Relaxed structures from a DFT study of an O vacancy near the interface of Al2O3 on cation-terminated In0.5Ga0.5As(001)

They can include metastable forms and reference structures, such as a clean host or a free molecule. Learned potentials proposed many of the starting structures, and made any amorphous part.

A reaction's end (Al58As48Ga28H3In28O97, charge +1), relaxed in r2SCAN:
262
Lattice="11.849 0 0 0 11.7451 0 0.4268 0.5867 31.418" pbc="T T T"
In 0.405 0.086 0.059
Ga 9.073 3.069 0.132
In 6.558 5.541 0.066
O 7.427 10.412 0.083
In 5.917 0.183 0.344
Ga 2.674 3.257 0.301
In 0.073 5.955 0.276
Ga 9.631 8.62 0.466
H 7.309 9.563 0.529
Ga 2.912 9.182 0.854
As 4.385 4.703 1.523
As 7.596 1.734 1.616
As 7.656 7.428 1.638
As 10.24 4.597 1.715
As 10.399 10.633 1.671
As 1.635 1.63 1.82
As 1.61 7.423 1.824
As 4.418 10.626 2.019
Ga 8.968 0.234 3.138
In 5.92 3.211 3.086
In 11.868 3.125 3.204
Ga 3.136 6.057 3.214
In 6.06 8.908 3.208
In 11.865 9.092 3.207
Ga 8.904 6.055 3.252
Ga 2.985 0.318 3.4
As 1.697 4.595 4.625
As 7.632 10.474 4.611
As 10.257 1.7 4.681
As 4.45 1.758 4.719
As 7.53 4.59 4.666
As 10.321 7.542 4.659
As 4.388 7.57 4.699
As 1.639 10.488 4.728
In 6.037 0.197 6.121
In 0.111 6.087 6.115
Ga 8.971 9.028 6.128
In 11.878 0.242 6.161
Ga 3.04 3.187 6.163
Ga 8.922 3.161 6.155
In 5.996 6.099 6.166
Ga 3.023 9.045 6.178
As 1.664 1.711 7.605
As 7.588 1.686 7.629
As 4.393 4.643 7.632
As 10.324 4.634 7.583
As 1.666 7.571 7.621
As 7.595 7.59 7.609
As 4.408 10.515 7.607
As 10.305 10.495 7.619
Ga 3.037 0.245 9.069
Ga 8.961 0.226 9.095
In 5.999 3.175 9.098
In 11.912 3.175 9.089
Ga 3.037 6.113 9.085
Ga 8.979 6.118 9.057
In 5.99 9.048 9.099
In 11.906 9.038 9.093
As 1.65 4.679 10.545
As 7.614 4.671 10.537
As 1.654 10.531 10.532
As 4.393 1.711 10.552
As 10.332 1.691 10.565
As 4.409 7.55 10.562
As 10.33 7.551 10.566
As 7.597 10.511 10.563
In 6.039 0.286 12.024
Ga 3.022 3.211 11.979
Ga 8.984 3.211 12
Ga 3.001 9.028 11.96
Ga 8.952 9.018 12.014
In 11.931 0.235 12.065
In 6.043 6.125 12.065
In 11.936 6.122 12.085
As 4.389 10.492 13.354
As 1.651 1.807 13.471
As 7.623 1.8 13.483
As 4.405 4.64 13.473
As 10.351 4.624 13.542
As 1.661 7.638 13.542
As 10.304 10.468 13.484
As 7.645 7.575 13.57
Ga 3.071 12.012 14.74
Ga 8.991 0.284 14.88
Ga 3.056 6.119 14.921
In 5.986 9.134 14.895
In 5.965 3.189 15.002
In 11.933 3.208 15.1
Ga 9.012 6.056 15.056
In 11.804 8.991 15.06
As 1.604 10.706 16.203
As 4.495 1.468 16.328
As 7.464 10.764 16.305
As 4.493 7.563 16.38
As 10.37 1.574 16.489
As 7.637 4.543 16.523
As 1.772 4.712 16.476
As 10.372 7.438 16.676
Ga 2.897 9.063 17.406
Ga 8.764 9.123 17.508
Ga 3.082 2.923 17.62
In 6.427 6.461 17.787
In 0.441 0.501 18.017
Ga 8.887 2.828 17.988
O 1.526 8.013 18.157
In 6.096 0.408 18.273
In 0.488 6.201 18.278
O 7.386 8.176 18.406
O 1.635 2.145 18.586
O 7.866 1.508 18.924
O 4.353 3.353 18.938
H 9.662 3.713 19.002
O 2.817 10.041 19.084
O 8.765 10.177 19.137
O 3.414 6.055 19.506
O 4.351 0.725 19.598
Al 1.359 8.996 19.591
O 5.739 10.267 19.677
O 0.76 4.664 19.759
Al 4.613 4.862 19.775
O 6.107 5.851 19.793
Al 7.235 9.32 19.767
O 11.51 9.365 19.847
O 11.685 11.79 19.953
Al 1.181 2.992 20.065
Al 10.213 10.672 20.13
Al 4.053 10.809 20.133
O 11.824 7.004 20.49
Al 4.398 2.274 20.565
Al 8.053 1.498 20.741
O 11.5 2.537 20.82
O 6.308 2.221 20.9
Al 3.146 6.85 20.984
O 2.301 8.35 20.95
O 9.615 0.524 21.119
O 2.631 2.973 21.088
Al 0.51 5.555 21.243
O 7.236 8.243 21.217
O 4.8 4.055 21.369
Al 6.244 6.741 21.353
Al 11.035 8.379 21.353
O 8.604 3.128 21.494
O 9.623 9.601 21.455
Al 11.459 0.876 21.619
O 3.223 10.658 21.796
Al 10.334 3.322 21.939
Al 6.747 3.719 21.894
O 7.387 11.948 21.921
O 2.176 5.702 21.993
O 4.599 6.978 21.987
O 4.333 1.242 22.17
O 11.014 4.943 22.233
O 1.277 0.959 22.384
Al 3.117 4.116 22.433
O 6.985 5.47 22.354
O 9.925 7.427 22.492
Al 8.524 8.59 22.523
O 0.379 9.088 22.532
Al 2.195 9.287 22.462
Al 6.021 1.129 22.577
Al 9.02 11.502 22.804
Al 2.903 12.149 22.811
O 10.9 11.484 23.047
O 11.039 2.359 23.257
O 6.568 2.733 23.352
Al 10.348 6.059 23.488
O 1.645 3.784 23.615
O 2.924 8.145 23.639
O 4.202 4.813 23.684
O 8.582 9.99 23.714
Al 1.063 2.099 23.784
Al 3.849 6.612 23.771
Al 11.854 10.266 23.817
O 7.633 7.71 23.875
O 8.867 1.173 23.966
Al 7.386 5.989 24.023
O 1.838 10.383 24.068
O 9.027 5.181 24.243
O 6.182 0.494 24.349
O 2.82 1.349 24.346
O 11.811 6.398 24.451
Al 7.359 1.797 24.588
Al 1.228 5.132 24.738
O 5.277 6.83 24.789
Al 10.347 1.684 24.893
Al 2.461 9.041 25.094
Al 8.223 8.958 25.139
O 12.122 1.478 25.239
Al 5.072 4.794 25.246
O 11.075 9.576 25.238
O 6.852 4.84 25.257
O 2.677 5.96 25.277
O 6.398 9.587 25.46
O 9.534 7.567 25.566
Al 8.567 4.13 25.707
Al 11.48 7.807 25.712
O 10.259 3.351 25.786
Al 6.054 11.278 25.814
Al 3.69 1.581 25.864
Al 5.447 8.182 25.925
O 4.617 3.154 25.967
O 7.834 2.518 26.08
O 1.321 8.355 26.218
O 3.794 8.842 26.216
O 9.78 0.493 26.3
O 1.043 4.362 26.336
O 4.574 11.916 26.527
Al 10.361 10.51 26.701
O 8.685 9.672 26.763
Al 0.754 1.097 26.856
Al 2.647 5.184 27.02
O 4.578 5.471 26.959
Al 9.468 6.606 27.03
O 2.4 1.588 27.122
Al 11.428 3.688 27.098
O 11.227 6.614 27.079
O 6.654 7.545 27.144
O 12.138 11.209 27.06
O 6.925 12.046 27.187
O 8.802 5.01 27.259
Al 8.458 1.231 27.369
Al 2.683 8.183 27.609
Al 4.869 3.778 27.727
O 11.555 2.097 27.904
O 2.003 6.536 28.03
Al 7.843 8.742 28.111
O 3.109 3.91 28.225
Al 5.674 6.384 28.168
O 10.982 9.374 28.18
Al 5.39 0.552 28.294
O 4.295 7.731 28.407
O 4.898 2.225 28.466
O 8.875 2.624 28.534
O 6.338 4.646 28.458
Al 12.188 6.246 28.47
O 9.001 7.377 28.491
Al 0.435 10.447 28.61
Al 8.067 4.187 28.721
O 11.754 4.543 28.701
O 2.043 9.594 28.68
Al 3.072 2.062 28.755
O 6.482 9.731 28.821
O 9.116 11.979 28.859
O 3.73 11.988 29.121
Al 10.449 1.397 29.205
Al 10.191 8.374 29.42
Al 5.331 8.599 29.539
O 8.757 9.435 29.641
Al 7.826 10.963 29.657
O 11.723 11.778 29.688
O 6.47 12.186 29.742
O 6.218 7.079 29.811
O 11.575 7.18 29.816
Al 3.09 10.546 29.763
O 1.724 2.173 29.931
Al 0.582 3.507 29.994
O 8.347 4.691 30.441
O 10.869 2.653 30.568
O 4.259 9.47 30.592
H 4.087 3.232 30.674
O 1.469 4.684 31.035
O 2.158 10.801 31.229

A reaction's end (Al58As48Ga28H3In28O97, charge +1), relaxed in r2SCAN:
262
Lattice="11.849 0 0 0 11.7451 0 0.4268 0.5867 31.418" pbc="T T T"
In 6.548 5.711 0.009
Ga 9.062 3.091 0.063
O 7.92 10.632 0.103
In 0.516 0.075 0.154
Ga 2.85 3.185 0.347
Ga 9.158 9.167 0.372
In 0.352 5.743 0.545
In 6.121 11.753 0.537
Ga 2.978 9.135 0.883
As 4.474 4.723 1.533
As 7.731 7.469 1.647
As 7.692 1.752 1.655
As 10.271 4.533 1.725
As 10.56 10.619 1.767
As 1.758 1.619 1.88
As 1.724 7.412 1.961
As 4.485 10.533 2.087
In 6.011 3.229 3.093
Ga 9.081 0.239 3.157
In 0.081 3.082 3.24
Ga 8.966 6.069 3.231
Ga 3.251 6.018 3.292
In 6.154 8.851 3.251
In 0.091 9.057 3.3
Ga 3.085 0.284 3.451
As 7.71 10.472 4.616
As 10.342 1.673 4.735
As 4.545 1.756 4.731
As 1.761 4.566 4.654
As 7.621 4.592 4.679
As 10.373 7.51 4.696
As 4.489 7.537 4.767
As 1.735 10.463 4.78
In 6.117 0.184 6.135
In 0.175 6.061 6.143
Ga 9.027 9.023 6.145
In 0.115 0.212 6.204
Ga 3.11 3.157 6.182
Ga 8.993 3.153 6.174
In 6.088 6.063 6.215
Ga 3.11 9.018 6.222
As 1.735 1.696 7.635
As 7.655 1.676 7.645
As 10.387 4.618 7.611
As 1.728 7.552 7.643
As 7.665 7.583 7.639
As 4.485 10.507 7.63
As 10.365 10.476 7.64
As 4.454 4.617 7.654
Ga 3.101 0.226 9.091
Ga 9.02 0.212 9.11
In 6.054 3.148 9.118
In 11.97 3.154 9.111
Ga 3.095 6.09 9.1
Ga 9.04 6.106 9.079
In 6.05 9.032 9.123
In 11.96 9.014 9.111
As 7.661 4.66 10.545
As 1.702 10.516 10.54
As 4.444 1.695 10.572
As 10.381 1.677 10.58
As 1.702 4.664 10.559
As 4.457 7.535 10.574
As 10.383 7.536 10.586
As 7.651 10.501 10.577
In 6.085 0.266 12.037
Ga 3.066 3.196 11.991
Ga 9.023 3.199 12.006
Ga 3.039 9.01 11.966
Ga 8.997 9.003 12.024
In 6.085 6.106 12.073
In 11.982 6.102 12.097
In 11.976 11.961 12.074
As 4.421 10.477 13.354
As 1.684 1.798 13.476
As 7.656 1.794 13.486
As 4.441 4.628 13.481
As 10.383 4.612 13.545
As 1.696 7.625 13.548
As 10.342 10.455 13.489
As 7.68 7.562 13.572
Ga 3.101 11.998 14.735
Ga 3.082 6.102 14.923
In 6.01 9.112 14.89
Ga 9.015 12.012 14.872
In 5.993 3.174 15.008
In 11.953 3.19 15.1
Ga 9.044 6.048 15.057
In 11.831 8.971 15.064
As 1.631 10.693 16.19
As 4.502 1.466 16.33
As 7.469 10.762 16.285
As 4.515 7.546 16.377
As 10.38 1.561 16.483
As 7.668 4.532 16.519
As 1.78 4.705 16.472
As 10.391 7.429 16.677
Ga 2.923 9.053 17.395
Ga 8.767 9.116 17.476
Ga 3.071 2.914 17.617
In 6.444 6.438 17.78
In 0.45 0.485 17.991
Ga 8.896 2.816 17.983
O 1.539 8.014 18.136
In 6.09 0.404 18.264
In 0.511 6.196 18.282
O 7.39 8.168 18.377
O 1.623 2.133 18.584
O 7.849 1.514 18.911
O 4.331 3.356 18.934
H 9.678 3.683 19.004
O 2.828 10.042 19.07
O 8.75 10.187 19.093
O 3.355 6.048 19.497
O 4.343 0.729 19.598
Al 1.364 9.011 19.559
Al 7.228 9.317 19.73
O 5.736 10.274 19.656
O 0.73 4.642 19.756
Al 4.571 4.87 19.767
O 6.066 5.856 19.778
O 11.514 9.361 19.806
O 11.669 11.785 19.926
Al 1.159 2.975 20.063
Al 10.197 10.659 20.091
Al 4.048 10.815 20.129
O 11.803 6.984 20.456
Al 4.385 2.281 20.558
Al 8.027 1.517 20.726
O 11.478 2.527 20.836
O 6.287 2.249 20.884
O 2.269 8.356 20.935
Al 3.101 6.849 20.977
O 9.587 0.518 21.089
O 2.604 2.961 21.088
Al 0.477 5.541 21.233
O 7.207 8.24 21.179
Al 6.202 6.749 21.338
Al 11.024 8.364 21.311
O 4.759 4.066 21.361
O 9.61 9.553 21.374
O 8.584 3.137 21.488
Al 11.442 0.85 21.58
O 3.195 10.663 21.789
Al 10.31 3.325 21.946
Al 6.719 3.739 21.881
O 7.362 11.984 21.917
O 2.138 5.698 21.991
O 4.556 6.969 21.968
O 4.318 1.249 22.167
O 10.988 4.95 22.239
O 6.943 5.485 22.346
O 1.245 0.964 22.378
Al 3.083 4.11 22.429
Al 2.158 9.29 22.448
O 9.921 7.426 22.478
Al 8.515 8.585 22.46
O 0.341 9.083 22.506
Al 5.999 1.148 22.593
Al 8.992 11.552 22.788
Al 2.88 12.162 22.796
O 10.873 11.487 23.004
O 11.011 2.415 23.295
O 6.531 2.762 23.342
Al 10.297 6.058 23.49
O 1.614 3.788 23.62
O 2.87 8.131 23.62
O 8.567 10.006 23.627
O 4.172 4.787 23.689
Al 1.027 2.104 23.777
Al 3.802 6.59 23.769
O 7.63 7.727 23.823
Al 11.798 10.256 23.791
O 8.858 1.211 23.952
Al 7.295 6.025 24.027
O 1.773 10.365 24.061
O 8.962 5.216 24.248
O 2.795 1.324 24.346
O 6.195 0.525 24.367
O 11.721 6.385 24.524
Al 7.353 1.847 24.573
Al 1.174 5.137 24.739
O 5.27 6.864 24.704
Al 10.311 1.765 24.913
Al 8.191 8.985 25.046
Al 2.374 9.012 25.073
O 12.087 1.508 25.24
Al 5.046 4.693 25.235
O 2.627 5.968 25.242
O 11.007 9.605 25.23
O 6.804 4.865 25.268
O 6.359 9.597 25.383
O 9.467 7.612 25.617
Al 8.535 4.227 25.752
Al 11.375 7.817 25.75
Al 5.363 8.218 25.833
Al 6.095 11.294 25.838
Al 3.702 1.502 25.862
O 10.232 3.429 25.856
O 7.833 2.588 26.041
O 4.624 3.072 25.96
O 1.227 8.362 26.222
O 3.703 8.793 26.195
O 9.755 0.585 26.296
O 1.014 4.366 26.346
O 4.578 11.843 26.509
O 8.569 9.796 26.622
Al 10.265 10.591 26.644
Al 0.754 1.086 26.824
O 4.527 5.394 26.896
Al 2.641 5.122 26.995
O 2.401 1.52 27.108
Al 11.423 3.709 27.141
O 6.497 7.572 27.082
O 12.089 11.213 27.052
Al 9.336 6.779 27.161
O 6.969 12.081 27.23
O 8.696 5.159 27.302
O 11.11 6.76 27.256
Al 8.448 1.381 27.372
Al 2.608 8.117 27.556
Al 4.849 3.676 27.743
O 11.605 2.115 27.912
O 1.946 6.475 27.941
Al 7.42 9.041 27.858
Al 5.555 6.385 28.133
O 3.094 3.835 28.217
O 10.749 9.537 28.236
O 5.79 9.859 28.303
Al 5.376 12.044 28.348
O 4.89 2.076 28.435
O 4.125 7.585 28.418
O 8.657 2.755 28.523
O 6.213 4.68 28.513
Al 12.186 6.246 28.498
O 8.753 7.641 28.519
Al 12.201 10.438 28.591
Al 3.086 1.944 28.747
Al 7.953 4.304 28.745
O 1.894 9.479 28.745
O 11.763 4.564 28.769
O 9.287 12.178 28.859
O 3.645 11.888 29.129
Al 10.705 1.364 29.276
O 8.103 9.779 29.314
Al 5.153 8.627 29.391
Al 9.614 8.881 29.427
O 6.162 7.2 29.739
O 11.84 11.754 29.74
Al 2.986 10.469 29.795
Al 8.031 11.412 29.797
O 1.757 2.124 29.95
H 0.736 8.011 29.939
O 6.436 12.127 29.878
Al 0.682 3.506 30.022
O 12.064 7.196 30.02
O 8.337 4.803 30.45
O 10.934 2.675 30.562
O 4.174 9.395 30.59
H 4.208 3.148 30.688
O 1.629 4.599 31.083
O 2.145 10.718 31.315

A reaction's end (Al58As48Ga28H3In28O97, charge +1), relaxed in r2SCAN:
262
Lattice="11.849 0 0 0 11.7451 0 0.4268 0.5867 31.418" pbc="T T T"
In 6.508 5.59 0.024
In 0.478 0.118 0.077
Ga 9.16 3.166 0.131
O 7.945 10.572 0.113
Ga 2.692 3.266 0.218
In 6.189 0.085 0.455
In 11.133 7.279 0.593
Ga 2.933 9.192 0.903
Ga 9.022 9.284 0.906
As 4.41 4.708 1.528
As 10.392 4.82 1.588
As 7.709 1.832 1.656
As 7.573 7.453 1.715
As 1.71 1.669 1.838
As 1.631 7.45 1.857
As 10.611 10.775 1.92
As 4.475 10.663 2.002
In 0.104 3.282 3.099
In 5.976 3.271 3.102
Ga 9.078 0.398 3.244
Ga 8.955 6.039 3.224
Ga 3.184 6.091 3.233
In 6.056 8.996 3.278
Ga 3.06 0.373 3.408
In 0.199 9.119 3.384
As 1.749 4.649 4.648
As 7.696 10.56 4.622
As 4.511 1.812 4.735
As 10.377 1.884 4.702
As 7.572 4.647 4.694
As 4.417 7.613 4.742
As 10.342 7.579 4.663
As 1.757 10.591 4.833
In 6.089 0.254 6.146
In 0.142 6.141 6.124
Ga 9.016 9.085 6.133
In 0.085 0.351 6.182
Ga 3.09 3.233 6.179
Ga 8.975 3.245 6.189
In 6.043 6.153 6.193
Ga 3.092 9.093 6.248
As 7.644 1.743 7.644
As 1.722 1.778 7.646
As 4.437 4.691 7.65
As 10.373 4.701 7.622
As 1.701 7.613 7.645
As 7.644 7.649 7.626
As 10.356 10.564 7.609
As 4.477 10.57 7.653
Ga 3.083 0.292 9.097
Ga 9.006 0.271 9.103
In 6.04 3.218 9.112
In 11.953 3.227 9.119
Ga 3.072 6.15 9.102
Ga 9.019 6.177 9.08
In 6.043 9.089 9.133
In 11.938 9.093 9.096
As 7.651 4.716 10.548
As 1.689 10.571 10.543
As 10.37 1.731 10.579
As 4.436 1.756 10.573
As 1.69 4.723 10.571
As 4.444 7.587 10.574
As 10.369 7.607 10.582
As 7.647 10.557 10.581
In 6.073 0.317 12.036
Ga 3.054 3.244 11.997
Ga 9.012 3.245 12.008
Ga 3.027 9.057 11.966
Ga 8.986 9.057 12.034
In 11.959 0.265 12.076
In 6.07 6.154 12.076
In 11.962 6.161 12.095
As 4.415 10.518 13.355
As 1.676 1.834 13.481
As 7.651 1.832 13.491
As 4.433 4.669 13.487
As 10.377 4.655 13.546
As 10.334 10.5 13.501
As 7.671 7.603 13.577
As 1.688 7.668 13.553
Ga 3.09 0.283 14.74
Ga 9.007 0.307 14.886
Ga 3.071 6.138 14.927
In 5.999 9.148 14.897
In 5.985 3.207 15.008
In 11.946 3.226 15.102
Ga 9.032 6.078 15.06
In 11.822 9.007 15.069
As 1.627 10.716 16.204
As 4.509 1.484 16.325
As 7.474 10.779 16.301
As 4.507 7.575 16.383
As 10.381 1.594 16.494
As 7.661 4.554 16.524
As 1.783 4.726 16.478
As 10.39 7.45 16.679
Ga 2.906 9.065 17.409
Ga 8.766 9.124 17.492
Ga 3.076 2.923 17.611
In 6.429 6.453 17.783
In 0.438 0.494 18.009
Ga 8.891 2.835 17.996
O 1.531 8.014 18.153
In 6.091 0.407 18.265
In 0.498 6.198 18.288
O 7.388 8.173 18.385
O 1.63 2.139 18.574
O 7.862 1.509 18.916
O 4.339 3.342 18.937
H 9.655 3.713 19.022
O 2.818 10.034 19.092
O 8.759 10.174 19.122
O 3.374 6.031 19.506
O 4.343 0.711 19.594
Al 1.362 8.998 19.587
Al 7.229 9.31 19.747
O 5.734 10.258 19.668
O 0.742 4.643 19.76
Al 4.589 4.851 19.774
O 6.078 5.845 19.784
O 11.51 9.348 19.839
O 11.68 11.773 19.946
Al 1.167 2.973 20.054
Al 10.208 10.654 20.115
Al 4.054 10.797 20.137
O 11.806 6.977 20.481
Al 4.387 2.261 20.556
Al 8.039 1.488 20.73
O 11.488 2.515 20.812
O 6.294 2.212 20.89
Al 3.112 6.825 20.986
O 2.279 8.332 20.952
O 9.603 0.507 21.108
O 2.609 2.942 21.086
Al 0.482 5.528 21.244
O 7.215 8.224 21.19
Al 6.216 6.727 21.346
Al 11.023 8.356 21.337
O 4.771 4.038 21.366
O 9.611 9.572 21.426
O 8.588 3.11 21.494
Al 11.45 0.854 21.612
O 3.218 10.627 21.806
Al 10.319 3.296 21.93
Al 6.727 3.701 21.891
O 7.368 11.932 21.899
O 2.148 5.674 22.001
O 4.568 6.942 21.982
O 4.324 1.223 22.159
O 10.986 4.919 22.237
O 6.949 5.45 22.348
O 1.268 0.924 22.381
Al 3.087 4.082 22.428
O 9.908 7.405 22.473
Al 8.507 8.566 22.486
O 0.355 9.06 22.53
Al 2.176 9.258 22.47
Al 6.008 1.105 22.572
Al 9 11.492 22.78
Al 2.901 12.127 22.798
O 10.88 11.462 23.04
O 11.036 2.33 23.243
O 6.54 2.71 23.347
Al 10.301 6.039 23.483
O 1.623 3.75 23.625
O 2.891 8.098 23.643
O 4.164 4.755 23.695
O 8.561 9.975 23.671
Al 1.06 2.06 23.783
Al 3.817 6.557 23.77
O 7.602 7.694 23.83
Al 11.827 10.239 23.811
O 8.847 1.172 23.929
Al 7.295 5.986 24.027
O 1.803 10.332 24.084
O 8.972 5.181 24.245
O 6.178 0.461 24.349
O 2.816 1.293 24.346
O 11.767 6.36 24.461
Al 7.341 1.774 24.578
Al 1.196 5.099 24.746
O 5.273 6.796 24.73
Al 10.333 1.659 24.858
Al 8.186 8.947 25.08
Al 2.413 8.982 25.101
O 12.109 1.437 25.23
Al 5.042 4.674 25.242
O 6.813 4.794 25.248
O 11.042 9.564 25.242
O 2.641 5.926 25.293
O 6.372 9.543 25.412
O 9.495 7.567 25.504
Al 8.537 4.109 25.685
Al 11.426 7.781 25.691
O 10.236 3.323 25.768
Al 6.074 11.235 25.822
Al 3.708 1.467 25.867
Al 5.386 8.154 25.863
O 4.636 3.037 25.962
O 7.82 2.499 26.065
O 1.261 8.31 26.228
O 3.737 8.762 26.228
O 9.755 12.229 26.239
O 1.004 4.33 26.35
O 4.581 11.804 26.526
O 8.623 9.677 26.71
Al 10.303 10.523 26.672
Al 0.752 1.038 26.838
O 4.542 5.36 26.93
Al 2.625 5.109 27.045
Al 9.354 6.611 26.959
O 2.408 1.472 27.115
Al 11.394 3.629 27.089
O 11.121 6.633 27.089
O 6.532 7.474 27.067
O 12.072 11.172 27.093
O 8.769 4.992 27.238
O 6.958 12.014 27.193
Al 8.468 1.243 27.339
Al 2.61 8.104 27.611
Al 4.874 3.651 27.732
O 11.557 2.048 27.879
O 1.889 6.466 28.042
Al 7.557 8.821 27.975
Al 5.601 6.32 28.135
O 3.113 3.795 28.209
O 10.902 9.367 28.246
O 8.764 7.427 28.346
Al 12.088 6.159 28.435
O 4.157 7.555 28.431
Al 5.439 12.088 28.352
O 4.935 2.075 28.458
O 8.834 2.61 28.54
O 6.303 4.594 28.471
O 6.067 9.703 28.491
Al 3.105 1.923 28.749
Al 8.047 4.18 28.714
O 11.696 4.479 28.709
O 1.963 9.521 28.716
Al 12.231 10.427 28.651
O 9.257 11.977 28.773
O 3.742 11.873 29.139
Al 10.533 1.397 29.231
Al 9.862 8.429 29.253
Al 5.187 8.542 29.464
O 8.452 9.437 29.544
O 11.057 6.984 29.747
O 6.197 7.096 29.742
Al 3.045 10.463 29.793
Al 8.096 11.127 29.783
O 11.72 11.742 29.756
O 6.56 12.016 29.829
O 1.728 2.064 29.885
Al 0.658 3.479 30.006
H 10.523 6.259 30.126
O 8.432 4.785 30.391
O 10.909 2.648 30.572
O 4.192 9.372 30.616
H 4.176 3.194 30.689
O 1.54 4.575 31.017
O 2.148 10.777 31.266
